Computed values

crystal & system & functional & remark & result \\
\hline
vitreous As$_2$Se$_3$ & reaction As-Se + H2O → As-OH + H-Se of one molecule with one As-Se bond, lowest found in a search over such bonds & PBE0-D3(BJ) on r2SCAN+rVV10 geometries & barely checked against measurements; a learned potential made the glass; probably about 0.2 eV too low, to judge by coupled cluster on molecules; the molecule may have easier ways to react; includes a lasting rearrangement of the glass & energy of the transition state with respect to the separated reactants (free molecule and glass) 0.54 eV \\
amorphous Al$_2$O$_3$ surface bearing 7.2 OH groups per nm² & reaction O-H* + Ru(EtCp)2 → O-Ru(EtCp)* + EtCpH (Ru(EtCp)2 = bis(ethylcyclopentadienyl)ruthenium) at a full inhibitor layer of acetic acid (bound by AcOH + OH* → C2H3O2* + H2O; 5.4 per nm²), 1.11 nm² cell & ωB97M-V//r2SCAN+rVV10 & not checked against measurements; from a constrained structure, not a true saddle; one patch of a glass that a learned potential made; the reference layer relaxed to a lower form; the slab has a lower form & apparent activation energy relative to the separated reactants 5.70 eV; shift of the transition-state energy by the inhibitor, inhibited less uninhibited surface, each at its best site 4.68 eV \\
bare W(110) & reaction Mo(PhEt)2 → C16H19Mo* + H* (by C-H scission; Mo(PhEt)2 = bis(ethylbenzene)molybdenum) at a full inhibitor layer of butanethiol (bound by BuSH → C4H9* + S* + ½ H2; 2.7 per nm²), less one molecule per cell,, 1.48 nm² cell & rev-vdW-DF2//r2SCAN+rVV10 & not checked against measurements; a structure isn't fully relaxed & apparent activation energy relative to the separated reactants -0.65 eV; shift of the transition-state energy by the inhibitor, inhibited less uninhibited surface, each at its best site 2.60 eV; reaction energy from the separated reactants to the adsorbed products -1.56 eV \\
amorphous HfO$_2$ surface bearing 6.7 OH groups per nm² & reaction [CH3S]* + Hf(NMe2)4 → NMe2* + [CH3S]Hf(NMe2)3 (Hf(NMe2)4 = tetrakis(dimethylamido)hafnium) at a full inhibitor layer of methanethiol (bound by MeSH + OH* → CH3S* + H2O; 3.3 per nm²), 1.19 nm² cell & r2SCAN+rVV10 & not checked against measurements; from a constrained structure, not a true saddle; one patch of a glass that a learned potential made; the products lie above the transition state & apparent activation energy relative to the separated reactants -0.41 eV \\
clean ruthenium (0001) surface & reaction [C4H7O]* + Hf(NEtMe)4 → NEtMe* + [C4H7O]Hf(NEtMe)3* (Hf(NEtMe)4 = tetrakis(ethylmethylamido)hafnium) at a full inhibitor layer of butanal (bound by butanal → C4H7O* + ½ H2; 3.8 per nm²), 1.57 nm² cell & optB88-vdW//r2SCAN+rVV10 & not checked against measurements; from a constrained structure, not a true saddle & apparent activation energy relative to the separated reactants 0.94 eV; activation energy from the adsorbed state 1.99 eV \\
TiN (100), bare & reaction RuCp2 → C10H9Ru* + H* (by C-H scission, with the H going to the surface's N; RuCp2 = bis(cyclopentadienyl)ruthenium) at a full inhibitor layer of trimethoxy(propyl)silane (bound by Si(nPr)(OMe)3 → SiC5H13O2* + CH3O*; 1.7 per nm²), less one molecule per cell,, 1.78 nm² cell & rev-vdW-DF2//r2SCAN+rVV10 & not checked against measurements & apparent activation energy relative to the separated reactants 0.31 eV; activation energy from the adsorbed state 1.06 eV; shift of the transition-state energy by the inhibitor, inhibited less uninhibited surface, each at its best site -0.10 eV; reaction energy from the separated reactants to the adsorbed products 0.14 eV \\
methylated a-SiO$_2$ slab modeling SiOCH, bearing 2.8 Si-CH$_3$ groups and 1.4 OH groups per nm² & reaction [C2H3O2]* + Ru(dmbd)(CO)3 → [C2H3O2]Ru(dmbd)(CO)2* + CO (Ru(dmbd)(CO)3 = tricarbonyl(2,3-dimethylbutadiene)ruthenium) at a full inhibitor layer of acetic acid (bound by AcOH + OH* → C2H3O2* + H2O; 0.7 per nm²), 1.45 nm² cell & HSE06-D3(BJ)//r2SCAN+rVV10 & not checked against measurements; from a constrained structure, not a true saddle; one patch of a glass that a learned potential made; the slab may have a lower form & apparent activation energy relative to the separated reactants 1.28 eV; activation energy from the adsorbed state 1.96 eV \\
amorphous Si3N4 with 4.3 NH2 and 4.3 NH per nm² & reaction N-H* + HfCp(NMe2)3 → N-Hf(C5H5)(NMe2)2* + HNMe2 (HfCp(NMe2)3 = (cyclopentadienyl)tris(dimethylamido)hafnium) at a full inhibitor layer of acetic acid (bound by AcOH + NH2* → C2H3O2* + NH3; 4.3 per nm²), 1.16 nm² cell & optB88-vdW//r2SCAN+rVV10 & not checked against measurements; from a constrained structure, not a true saddle; its edge-sharing tetrahedra may be unusually reactive; one patch of a glass that a learned potential made; the slab has a lower form & apparent activation energy relative to the separated reactants 1.00 eV; activation energy from the adsorbed state 2.14 eV; shift of the transition-state energy by the inhibitor, inhibited less uninhibited surface, each at its best site 1.61 eV \\
Cu native-oxide surrogate, Cu$_2$O(100) with 5.6 bridging OH per square nanometer & reaction O-H* + Hf(NMe2)4 → O-Hf(NMe2)3* + HNMe2 (Hf(NMe2)4 = tetrakis(dimethylamido)hafnium) at a full inhibitor layer of ethanol (bound by EtOH + OH* → C2H5O* + H2O; 5.6 per nm²), less one molecule per cell,, 1.43 nm² cell & r2SCAN+rVV10 & not checked against measurements & apparent activation energy relative to the separated reactants 0.25 eV; activation energy from the adsorbed state 0.93 eV; reaction energy from the separated reactants to the adsorbed products -0.39 eV; energy of the separated products relative to the separated reactants -0.38 eV \\
Si$_{22}$C$_{22}$O$_{33}$H$_{66}$ model of organosilicate glass (SiCOH) with a methyl-to-silicon ratio of 1 & reaction Si-CH3 + NH3 → Si-NH2 + CH4 of one molecule with one Si-CH3 bond, mean over 2 typical bonds & PBE0-D3(BJ) on r2SCAN+rVV10 geometries & barely checked against measurements; the glass is a bond-switching model; probably about 0.2 eV too low, to judge by coupled cluster on molecules; the molecule may have easier ways to react & energy of the transition state with respect to the separated reactants (free molecule and glass) 2.37 eV \\
clean copper (111) surface & reaction AlMe2(OiPr) → C5H12AlO* + H* (by C-H scission; AlMe2(OiPr) = isopropoxodimethylaluminium) at a full inhibitor layer of acetic acid (bound by AcOH → C2H3O2* + ½ H2; 6.7 per nm²), less one molecule per cell,, 1.48 nm² cell & rev-vdW-DF2//r2SCAN+rVV10 & not checked against measurements; the inhibitors move aside, over an unknown barrier & apparent activation energy relative to the separated reactants 0.63 eV; activation energy from the adsorbed state 1.60 eV; shift of the transition-state energy by the inhibitor, inhibited less uninhibited surface, each at its best site 0.98 eV; reaction energy from the separated reactants to the adsorbed products -0.55 eV \\
amorphous WO$_3$ with an OH density of 4.1 nm⁻², as a model of native W oxide & reaction O-[C3H9Si]* + Ru(EtCp)2 → O-Ru(EtCp)* + [C3H9Si]EtCp (Ru(EtCp)2 = bis(ethylcyclopentadienyl)ruthenium) at a full inhibitor layer of (dimethylamino)trimethylsilane (bound by SiMe3(NMe2) + H* → SiC3H9* + C2H7N; 2.7 per nm²), 1.46 nm² cell & HSE06-D3(BJ)//r2SCAN+rVV10 & not checked against measurements; from a constrained structure, not a true saddle; one patch of a glass that a learned potential made & apparent activation energy relative to the separated reactants 4.68 eV; activation energy from the adsorbed state 5.43 eV \\
clean TiSi$_2$(001) with the C54 structure & reaction Hf(NEtMe)4 → C12H31HfN4* + H* (by C-H scission, with further changes of bonds; Hf(NEtMe)4 = tetrakis(ethylmethylamido)hafnium), 1.57 nm² cell & RPBE//r2SCAN+rVV10 & r2SCAN+rVV10 missed its lab check on barriers; other bonds change too; the slab has a lower form & apparent activation energy relative to the separated reactants 1.45 eV \\
amorphous Ta$_2$O$_5$ surface bearing 4.7 OH groups per nm² & reaction O-[C5H13O2Si]* + Hf(NMe2)4 → O-Hf(NMe2)3* + [C5H13O2Si]NMe2 (Hf(NMe2)4 = tetrakis(dimethylamido)hafnium) at a full inhibitor layer of trimethoxy(propyl)silane (bound by Si(nPr)(OMe)3 + H* → SiC5H13O2* + CH4O; 1.6 per nm²), less one molecule per cell,, 1.27 nm² cell & ωB97M-V//r2SCAN+rVV10 & not checked against measurements; from a constrained structure, not a true saddle; one patch of a glass that a learned potential made; other bonds change too; the slab has a lower form & apparent activation energy relative to the separated reactants 0.18 eV \\
borophosphosilicate glass (Si$_{28}$B$_6$P$_4$O$_{75}$, B:P:Si = 3:2:14) & reaction P-O + H2O → P-OH + H-O of one molecule with one P-O bond, at one 1.58 Å bond picked for a low transition state, with the attacked P bonded to 4 O, and the leaving O to 1 P and 1 Si at an angle of 131° to the bond & r2SCAN+rVV10 & barely checked against measurements; the glass is a bond-switching model; other bonds change too; probably about 0.2 eV too low, to judge by coupled cluster on molecules; the highest of 3 saddles; the H passes by way of another atom; a higher saddle may lie on the way & energy of the transition state with respect to the separated reactants (free molecule and glass) 0.67 eV \\
amorphous TiO$_2$ surface bearing 4.1 OH groups per nm² & reaction O-H* + Hf(NMe2)4 → O-Hf(NMe2)3* + HNMe2 (Hf(NMe2)4 = tetrakis(dimethylamido)hafnium) at a full inhibitor layer of butylphosphonic acid (bound by BuPO3H2 + OH* → PC4H10O3* + H2O; 3.4 per nm²), 1.46 nm² cell & r2SCAN+rVV10 & not checked against measurements; from a constrained structure, not a true saddle; one patch of a glass that a learned potential made & apparent activation energy relative to the separated reactants 5.02 eV; activation energy from the adsorbed state 6.04 eV; shift of the transition-state energy by the inhibitor, inhibited less uninhibited surface, each at its best site 7.21 eV \\
vitreous Si$_2$N$_2$O & reaction Si-O + H2 → Si-H + H-O of one molecule with one Si-O bond, at one 1.64 Å bond picked for a low transition state, with the attacked Si bonded to 1 O and 3 N, and the leaving O to 2 Si at an angle of 115° to the bond & r2SCAN on r2SCAN+rVV10 geometries & barely checked against measurements; a learned potential made the glass; probably about 0.2 eV too low, to judge by coupled cluster on molecules; the attacked bond doesn't fully break & energy of the transition state with respect to the separated reactants (free molecule and glass) 1.79 eV; transition-state energy above the molecule's lowest state beside the bond 1.67 eV \\
hydrogenated amorphous silicon carbonitride (a-SiCN:H, 39 at.% H, Si$_{36}$N$_{22}$C$_{28}$H$_{54}$ cell) & reaction Si-C + H2S → Si-SH + H-C of one molecule with one Si-C bond, at one 1.85 Å bond picked as typical, with the attacked Si bonded to 1 H, 1 N and 2 C, and the leaving C to 1 H and 3 Si at angles of 106°, 110° and 116° to the bond & rev-vdW-DF2 on r2SCAN+rVV10 geometries & barely checked against measurements; the glass is a bond-switching model; probably about 0.2 eV too low, to judge by coupled cluster on molecules & energy of the transition state with respect to the separated reactants (free molecule and glass) 2.82 eV; transition-state energy above the molecule's lowest state beside the bond 3.01 eV \\
hydroxylated monoclinic ZrO2(-111), with 4.5 bridging OH per nm² & reaction MoOCl4 → MoOCl3* + Cl*, 1.33 nm² cell & rev-vdW-DF2//r2SCAN+rVV10 & r2SCAN+rVV10 missed its lab check on barriers & apparent activation energy relative to the separated reactants -1.25 eV \\
clean cobalt (0001) surface & reaction Hf(NMe2)4 → C8H23HfN4* + H* (by C-H scission; Hf(NMe2)4 = tetrakis(dimethylamido)hafnium) at a full inhibitor layer of (dimethylamino)trimethylsilane (bound by SiMe3(NMe2) → SiC5H14N* + ½ H2; 2.0 per nm²), 1.47 nm² cell & rev-vdW-DF2//r2SCAN+rVV10 & not checked against measurements; an unconfirmed saddle; the inhibitors move aside, over an unknown barrier & apparent activation energy relative to the separated reactants 0.28 eV; activation energy from the adsorbed state 1.00 eV \\